DFT results

When orthorhombic ClF3 (chlorine trifluoride) (Pnma, #62) is calculated with r2SCAN+rVV10, the valence-band separation Ev1 − Ev2 is 0.00 eV.
When Ba3Ga4O9 (P-1) is calculated with DFT (r2SCAN), the valence-band separation Ev1 − Ev2 is 0.01 eV.
We ran DFT (r2SCAN) on monoclinic K3BiHg2O6 (C2/m, #12) and found that its valence-band separation Ev1 − Ev2 is 0.30 eV.
When monoclinic Na5AlS4 (P21/m, #11) is calculated with DFT (r2SCAN), the valence-band separation Ev1 − Ev2 is 0.00 eV.
When triclinic C16H12Cl2O2S (P-1, #2) is calculated with r2SCAN+rVV10, the valence-band separation Ev1 − Ev2 is 0.01 eV.
When tetragonal Ra3Ti2O7 (I4/mmm, #139) is calculated with DFT (r2SCAN), the valence-band separation Ev1 − Ev2 is 0.00 eV.
We ran r2SCAN+rVV10 on monoclinic K2TiBr4Cl2 (C2/m, #12) and found that its valence-band separation Ev1 − Ev2 is 0.16 eV.
When orthorhombic RaVN2 (Cmce, #64) is calculated with DFT (r2SCAN), the valence-band separation Ev1 − Ev2 is 0.22 eV.
When LuB6O9(OH)3 (R3c) is calculated with DFT (r2SCAN), the valence-band separation Ev1 − Ev2 is 0.00 eV.
We ran r2SCAN+rVV10 on Au2InAsSe4 (P1) and found that its valence-band separation Ev1 − Ev2 is 0.47 eV.
When orthorhombic KBe2PH2 (Cmcm, #63) is calculated with DFT (r2SCAN), the valence-band separation Ev1 − Ev2 is 0.31 eV.
We ran DFT (r2SCAN) on monoclinic K2HfCl2F4 (C2/m, #12) and found that its valence-band separation Ev1 − Ev2 is 0.00 eV.